Calculated properties

Cu5Li2Si4O14 (P-1); r2SCAN+U; magnetic moment per atom: 0.00 μB per atom
MgAg2GeO4 (Pc); r²SCAN; magnetic moment per atom: 0.00 μB per atom
chalcopyrite silver gallium sulfide; HSE06+D3; magnetic moment per atom: 0.00 μB per atom
GaMnB (Cmmm); r²SCAN; magnetic moment per atom: 0.00 μB per atom
Ga3Ba4Si (Pmm2); r²SCAN; magnetic moment per atom: 0.00 μB per atom
Ca5Al2Bi6 (Pbam); r²SCAN; magnetic moment per atom: 0.00 μB per atom
1T-niobium ditelluride; r2SCAN+rVV10 (remark: the magnetic order is undecided); magnetic moment per atom: 0.00 μB per atom
CoFe4V (P3m1); r²SCAN; magnetic moment per atom: 1.67 μB per atom